Computed values

With ωB97M-V/C-PCM//B3LYP-D4, we obtain for the aqueous reaction of water with the SiGe model cluster SiH2(GeH3)-OH that breaks the Si–O bond (pure water, 3 explicit water molecules added, via the associative pathway) (remark: this method missed its lab check; in ωB97M-V/SMD it lies below a neighboring minimum, so is no barrier from that side) a Gibbs energy change at 25 °C on going from the separated reactants to transition state 1 (Si-O formation accompanied by 2 H transfers) of 97.3 kJ/mol and a free energy of the second transition state (Si–O bond breaking and 2 hydrogen transfers) with respect to the isolated reactants at 25 °C of 96.5 kJ/mol.

Calculations on the reaction Si(SiH3)F2-SiH3 + HF2⁻ (Si-Si cleavage, aqueous, Si cluster model) (4 additional explicit H₂O, etchant at 1 mol L⁻¹, associative reaction path) with ωB97M-V/SMD//B3LYP-D4 (remark: this method missed its lab check; no saddle was found, so a constrained structure stands in for it) yield a first transition-state free energy referenced to the reactants at infinite separation (silicon–fluorine bond formation, 25 °C) of 34.7 kJ/mol.